According to r2SCAN, a neutral Ni antisite on the Ag site (Ni(Ag)) in tetragonal NiAgIn4 in #123 (simulation box of 24 atoms) has a density of states within about 0.4 eV of the Fermi level of 0.411 states/eV per atom.
At the PBEsol level, the (001) face of westerveldite (iron monoarsenide) (5.9 Å thick) (remark: not the ground state) shows a net moment of 0.74 μB per atom.